Calculated properties

formula  functional  interface separation energy [J/m2]  shortest interfacial contact distance [Å]  work function difference (Mn<sub>3</sub>Ga minus Ti<sub>2</sub>O) [eV]
dititanium oxide (01-11) covered by Mn<sub>3</sub>Ga(112)  r2SCAN+rVV10  2.87  2.51  1.08